Calculated properties

[r2SCAN meta-GGA] SnTe4Zr (P-3m1, #164): DOS within ~0.2 eV of E_F = 0.287 states/eV per atom
[PBE+D2] CuO (P42/mmc, #131), +1.5% biaxial strain in the (100) plane: DOS within ~0.2 eV of E_F = 0.559 states/eV per atom, mean carrier speed at the Fermi energy = 2.961 10⁵ m/s
[DFT (PBEsol)] AgCuIn5Sn (P4mm, #99) (remark: doubtful): DOS within ~0.2 eV of E_F = 0.348 states/eV per atom
[DFT (PBEsol)] AlC2HgSc6 (P4/mmm, #123), -0.75% biaxial strain in the (001) plane: DOS within ~0.2 eV of E_F = 0.698 states/eV per atom, strain energy per atom = 1.623 meV atom⁻¹, mean in-plane stress σ_∥ (positive = tensile) = -1.952 GPa
[rev-vdW-DF2] Fe7Ru (P-6m2, #187), at 8 GPa (remark: doubtful): DOS within ~0.2 eV of E_F = 1.138 states/eV per atom
[DFT (PBEsol)] GeNi4Si3 (Pm, #6): DOS within ~0.2 eV of E_F = 0.254 states/eV per atom
[MS2] NiZr (R-3m, #166), at 7.5 GPa: DOS within ~0.2 eV of E_F = 0.678 states/eV per atom, mean carrier speed at the Fermi energy = 4.771 10⁵ m/s
[r2SCAN meta-GGA] TaW5Mo2 (Pm): DOS within ~0.2 eV of E_F = 0.404 states/eV per atom
[DFT-LDA] AgW4 (I4/m, #87): DOS within ~0.2 eV of E_F = 0.797 states/eV per atom
[SCAN] Ag3Cd (I4/mmm, #139): DOS within ~0.2 eV of E_F = 0.249 states/eV per atom, mean carrier speed at the Fermi energy = 14.71 10⁵ m/s
[DFT (PBE)] CaMgSn2 (P4/mmm, #123), on the lattice of CaZnSn2: DOS within ~0.2 eV of E_F = 0.417 states/eV per atom
[DFT-LDA] AsLi2NPb (P4/mmm, #123): DOS within ~0.2 eV of E_F = 0.498 states/eV per atom
[DFT (PBEsol)] CrFeHgZn (P4mm, #99), at 8 GPa (remark: not the ground state): DOS within ~0.2 eV of E_F = 0.825 states/eV per atom, mean carrier speed at the Fermi energy = 2.044 10⁵ m/s, spin polarisation in the vicinity of the Fermi level = -44.78 %, maximum atom-resolved spin moment = 2.692 μB
[DFT (PBEsol)] FeGa2S4, nanosheet, +0.75% biaxial strain in its plane: DOS within ~0.2 eV of E_F = 0.591 states/eV per atom, spin polarisation in the vicinity of the Fermi level = -46.40 %, maximum atom-resolved spin moment = 3.162 μB, strain energy per atom = 0.538 meV atom⁻¹, average in-plane stress σ_2D (+ tensile, − compressive) = 1.097 N/m
[DFT-LDA] NiAs-type AsTi: DOS within ~0.2 eV of E_F = 0.810 states/eV per atom, mean carrier speed at the Fermi energy = 2.741 10⁵ m/s
[r2SCAN meta-GGA] CdS2Sn (P4/mmm, #123), +3% uniaxial strain along [100], other dimensions held: DOS within ~0.2 eV of E_F = 0.154 states/eV per atom, mean carrier speed at the Fermi energy = 6.834 10⁵ m/s, strain energy per atom = 5.784 meV atom⁻¹, axial stress under uniaxial loading (tensile positive) = 2.960 GPa
[DFT (PBEsol)] I3Li2 (R-3c, #167), at 2 GPa: DOS within ~0.2 eV of E_F = 0.903 states/eV per atom
[DFT (PBE)] face-centered cubic Cu: DOS within ~0.2 eV of E_F = 0.304 states/eV per atom, mean carrier speed at the Fermi energy = 10.91 10⁵ m/s, polycrystalline shear modulus in the Voigt-Reuss-Hill approximation = 50.55 GPa, VRH Young's modulus = 135.3 GPa, elastic tensor component C11 = 174.6 GPa, elastic tensor component C12 = 122.1 GPa; vs experiment: shear modulus 48.3 GPa (fcc), Young's modulus 124 GPa (bulk), C11 168 GPa (fcc, single crystal, 298 K), C12 122.5 GPa (fcc)
[DFT (PBE)] NiPtSi2 (Pmc21, #26), -1.6% biaxial strain in the (100) plane: DOS within ~0.2 eV of E_F = 0.237 states/eV per atom, strain energy per atom = 5.164 meV atom⁻¹, mean in-plane stress σ_∥ (positive = tensile) = -3.800 GPa
[revTPSS] MgNiZn2 (P4/mmm, #123), on the lattice of NiHgZn2: DOS within ~0.2 eV of E_F = 0.471 states/eV per atom
[rVV10] Pt2Si3 (P63/mmc): DOS within ~0.2 eV of E_F = 0.317 states/eV per atom
[DFT (PBE)] N4Ti2VZr (P2/m, #10), +2% biaxial strain in the (010) plane, other dimensions held: DOS within ~0.2 eV of E_F = 0.406 states/eV per atom, spin polarisation in the vicinity of the Fermi level = -6.95 %, maximum atom-resolved spin moment = 1.517 μB
[LAK] TiTaO4 (Cmmm): DOS within ~0.2 eV of E_F = 0.431 states/eV per atom, spin polarisation in the vicinity of the Fermi level = 76.86 %, maximum atom-resolved spin moment = 0.526 μB
[DFT (PBE)] CsLaSe6Ti2 (P-6m2, #187): DOS within ~0.2 eV of E_F = 0.362 states/eV per atom
[DFT (PBEsol)] Cu3Sn (P-6m2, #187): DOS within ~0.2 eV of E_F = 0.379 states/eV per atom
[LDA+SOC] Pt3SSe5 (P3m1, #156), +1.5% biaxial strain in the (0001) plane: DOS within ~0.2 eV of E_F = 0.233 states/eV per atom
[DFT (PBEsol)] Bi2Ni3Sn2 (C2/m, #12), -3% biaxial strain in the (010) plane (remark: doubtful: the k-mesh, or the interpolation on it, may be too coarse): DOS within ~0.2 eV of E_F = 0.440 states/eV per atom
[DFT (PBE)] AlCu3 (Pmmn, #59), +1% biaxial strain in the (010) plane: DOS within ~0.2 eV of E_F = 0.330 states/eV per atom, strain energy per atom = 1.512 meV atom⁻¹, mean in-plane stress σ_∥ (positive = tensile) = 2.308 GPa
[r2SCAN meta-GGA] Nb2SSe3 (P3m1, #156): DOS within ~0.2 eV of E_F = 0.875 states/eV per atom
[DFT (PBE)] V3Rh (Pm-3n) (remark: doubtful): DOS within ~0.2 eV of E_F = 0.787 states/eV per atom
[LAK] AuBiSeTe (R3m, #160): DOS within ~0.2 eV of E_F = 0.250 states/eV per atom, mean carrier speed at the Fermi energy = 6.854 10⁵ m/s
[AM05] CGe2Pb (R3m, #160), on the lattice of SnGe2C: DOS within ~0.2 eV of E_F = 0.084 states/eV per atom